Simulation summary

## diamond cubic Si, (Co<sub>i</sub> + Zn<sub>Si</sub>) complex, charge 0, spin 1/2, about Cs symmetry, nucleus: Zn with 4 Si at 2.29 to 2.60 Å and 1 Co at 2.40 Å, part of the defect, 2.4 Å from the atom with the most spin
r2SCAN on HSE06 geometries results
remark: the ground state is unsure; may be spin-contaminated
Voronoi atomic spin population ρ: -0.008 electrons

## monoclinic HfO<sub>2</sub> (P2<sub>1</sub>/c), (H<sub>i</sub> + Ca<sub>Hf</sub>) complex, charge 0, spin 1/2, about C1 symmetry, nucleus: Hf with 7 O at 2.05 to 2.28 Å, 2.12 Å from the atom with the most spin
r2SCAN on HSE06 geometries results
remark: this charge is never the stable one
Voronoi atomic spin population ρ: -0.008 electrons

## diamond-cubic Ge, (V<sub>Ge</sub> + In<sub>Ge</sub>) complex, at the measured lattice, charge -2, spin 1/2, about C2h symmetry, nucleus: Ge with 4 Ge at 2.44 to 2.45 Å, 4.13 Å from the atom with the most spin, mean of 4 alike, the lower in isotropic coupling's size of 2 such
DD-PBE0 on HSE06 geometries results
remark: probably depends on the cell's size; sensitive to the k-mesh
Voronoi atomic spin population ρ: 0.019 electrons

## A-La<sub>2</sub>O<sub>3</sub>, (Hf<sub>La</sub> + Hf<sub>La</sub>) complex, charge -1, spin 1/2, about C1 symmetry, nucleus: La with 7 O at 2.37 to 3.10 Å, with the most spin
PBEsol on HSE06 geometries results
remark: this charge is never the stable one; the cell is far too small for this state
Voronoi atomic spin population ρ: 0.126 electrons

## 4H-SiC, point defect Rh<sub>Si</sub>, 4H polytype, charge 0, spin 1/2, on the hexagonal site of Si, about Cs symmetry, nucleus: Si with 4 C at 1.86 to 1.88 Å, 3.12 Å from the atom with the most spin
DD-PBE0 on HSE06 geometries results
Voronoi atomic spin population ρ: 0.026 electrons

## baddeleyite (ZrO<sub>2</sub>), (H<sub>i</sub> + Y<sub>Zr</sub>) complex, charge -1, spin 1/2, about C1 symmetry, nucleus: Y with 7 O at 2.16 to 2.36 Å, part of the defect, 4.25 Å from the atom with the most spin
DD-PBE0 on HSE06 geometries results
remark: this charge is never the stable one
Voronoi atomic spin population ρ: 0.000 electrons

## zinc-blende InP, point defect As<sub>In</sub>, charge +1, spin 1/2, about Td symmetry, nucleus: In with 4 P at 2.55 to 2.61 Å, 2.61 Å from the atom with the most spin, mean of 12 alike
PBEsol on HSE06 geometries results
Voronoi atomic spin population ρ: 0.007 electrons